Computed values

DD-r2SCAN gives the V_O-V_O complex in polar orthorhombic HfO2 (space group Pca21, No. 29) (lowest-energy structure taken separately for each charge) (remark: not checked against measurements) a lowest principal value of the elastic dipole tensor for q = -2, EF = E_VBM (positive = expansive) of -10.0 eV, a middle principal elastic dipole moment at charge -2, Fermi level at VBM (sign convention: positive expands the crystal) of 4.5 eV and a largest principal value of the elastic dipole tensor in charge state -2 with the Fermi level at the VBM (positive for lattice expansion) of 6.1 eV.